DFT results

CoP (P6₃/mmc); AM05; formation enthalpy -0.60 eV/atom; vs experiment: CoP (MnP type, Pnma): formation enthalpy = -0.6504 eV/atom (from red phosphorus)
TiVSi₄ (Amm2); revPBE (remark: doubtful: it includes the strain energy of another functional's geometry); formation enthalpy -0.37 eV/atom
Al₅PAs₄ (R3m); r2SCAN meta-GGA; formation enthalpy -0.65 eV/atom
CaHgF₂I₂ (R3̄m); DFT-LDA (remark: doubtful: it includes the strain energy of another functional's geometry); formation enthalpy -1.72 eV/atom
TiMoNb₃Ru₅ (Pm); r2SCAN meta-GGA; formation enthalpy -0.30 eV/atom
NbTiCN (Cm); MACE-MPA-0 (machine-learned potential); formation enthalpy -1.08 eV/atom
MnPS₃ (C2/m); rev-vdW-DF2; formation enthalpy -0.48 eV/atom
WMoSe₂Te₂ (P6̄m2); r²SCAN+rVV10 (remark: doubtful: it includes the strain energy of another functional's geometry); formation enthalpy -0.40 eV/atom
MgCd₂CuS₄ (P3m1); GGA-PBEsol; formation enthalpy -0.64 eV/atom
Pt3Cu (Cmmm); revPBE (remark: doubtful: it includes the strain energy of another functional's geometry); formation enthalpy -0.09 eV/atom
PVO₄ (I4₁/a); GGA-PBEsol (remark: doubtful); formation enthalpy -1.99 eV/atom
GePb₂C₂ (R3m); rev-vdW-DF2; formation enthalpy 0.81 eV/atom
InB₇N₈ (Imm2); DFT-LDA (remark: doubtful: it includes the strain energy of another functional's geometry); formation enthalpy -0.93 eV/atom
Hf₃Zr₃SiN₇ (I4mm); PET-OMAD-S (machine-learned potential); formation enthalpy -1.63 eV/atom
ScInO₃ (Cm); SevenNet-l3i5 (machine-learned potential); formation enthalpy -2.48 eV/atom
Zr₃Co₈Al (R3m); GGA-PBE; formation enthalpy -0.33 eV/atom
HfGeSi (F222); PET-OMat-S (machine-learned potential); formation enthalpy -0.44 eV/atom
PbGe₂SiO₈ (Cmmm); MACE-MPA-0+D3(BJ) (machine-learned potential); formation enthalpy -1.84 eV/atom
PbTiSe₃ (Amm2); GGA-PBE; formation enthalpy -0.69 eV/atom
Cd₃S₂Se (R3); PET-MAD-S 1.6+D3(BJ) (machine-learned potential); formation enthalpy -0.82 eV/atom
CoNiAl₂ (Pmn2₁); MACE-MPA-0 (machine-learned potential); formation enthalpy -0.47 eV/atom
MgFeO₂ (P4/mmm); GGA-PBE; formation enthalpy -1.58 eV/atom
Ge₂Sc₂Te₅ (Cm); PET-OMat-S (machine-learned potential); formation enthalpy -0.68 eV/atom
K2SeOF4 (Cmcm); r2SCAN meta-GGA; formation enthalpy -2.30 eV/atom